Crystal & Case & Theory & Remark & ETS − EIS, with the adsorbed reactant as initial state [eV] \\
\hline
reaction cyclo[CCHCHCHCHCH]* → CHCHCHCHCHC* on Ru/Si-terminated CsCl-type RuSi(110) & - & r2SCAN+rVV10//rev-vdW-DF2 & the same calculation in rev-vdW-DF2 missed its lab check & 1.63 \\
elementary step MoO2Cl2* → MoO2Cl* + Cl* on the Si termination of tetragonal MoSi2(112) at 7.3 nm⁻² O precoverage & 1.24 nm² cell & RPBE//rev-vdW-DF2 & the surface itself rearranges; an adsorbed state may be short-lived; it may split as it lands; the layer has a lower arrangement that the search missed; may include a further rebuilding of the surface & 0.15 \\